DFT results

Within HSE06 hybrid DFT, the (100) facet of lanthanum indium oxide (LaInO) (space group No. 129) (6.1 Å thick) (remark: doubtful) is found to have a DOS within ~0.2 eV of E_F of 0.348 states/eV per atom.
Within r2SCAN meta-GGA, a slab model of the (110) surface of GdCu2In intermetallic (~9 Å thick, outermost Gd replaced by Ti) is found to have a DOS within ~0.2 eV of E_F of 0.414 states/eV per atom, a DOS spin polarization near E_F of -24.94 % and a max. atomic spin moment m_s of 7.103 μ_B.
Within HSE06 hybrid DFT, the (110) facet of Ti2CoIn intermetallic (space group No. 12) (9.0 Å thick) is found to have a DOS within ~0.2 eV of E_F of 0.408 states/eV per atom.
Y3Au5 intermetallic (space group No. 189) was studied in N12, where its DOS within ~0.2 eV of E_F equals 0.622 states/eV per atom.